First-principles data

NaI in Fm-3m | r2SCAN+rVV10 | density: 3.80 g/cm³ | energy above competing phases: -795 meV/atom | cohesive energy: 2.77 eV/atom [measured: density = 3.7 g/cm³ (293 K), cohesive energy = 507 kJ/mol]
SiC2F5 in #2 | r²SCAN | density: 2.09 g/cm³ | energy above competing phases: 52 meV/atom | cohesive energy: 5.41 eV/atom
Li3SbS4 (lithium thioantimonate) in #215 | r²SCAN | density: 1.96 g/cm³ | cohesive energy: 3.28 eV/atom
S2Cl2·H2O in #4 | r2SCAN+D4 | density: 1.80 g/cm³